Calculated properties

InGa3O6 [P-1, no. 2] by r²SCAN => mass density 6.12 g/cm^3, E_compound − E_competing phases 20 meV/atom, cohesive energy 4.80 eV atom⁻¹
MgScHfN3 [C2/m, no. 12] by r²SCAN => magnetization M 0.00 Bohr magnetons per atom
CuMnS2 (015) [Pnma, no. 62] by r²SCAN => surface energy 0.45 J/m2
MgHf2TiN4 [P-6m2] by r²SCAN => G 150 GPa, Young modulus 366 GPa
Be2In3Al2Si2N9 [Pna2_1, no. 33] by HSEsol => calculated bandgap energy 3.89 eV
Ac4TeSeS4 [Pmma, no. 51] by r2SCAN+rVV10 => mass density 6.37 g/cm^3, E_compound − E_competing phases 62 meV/atom, cohesive energy 5.67 eV atom⁻¹
CaMnGeO4 [Pnma] by r2SCAN+U => maximum magnetic moment on an individual atom 4.17 Bohr magnetons, Js 0.00 T, energy advantage of parallel spin alignment over the best alternative arrangement -7 meV per magnetic atom
KMnW2O8 [P-1, no. 2] by r2SCAN+U => formation energy from the elements -2.21 eV atom⁻¹